Calculated properties

As<sub>2</sub>Ga<sub>3</sub>P (space group C2/m), C2/m order with 50% unlike pairs by PBEsol => theoretical band gap 0.00 eV
Au<sub>4</sub>Mg<sub>2</sub>Y (space group I4/mmm) by PBEsol => theoretical band gap 0.00 eV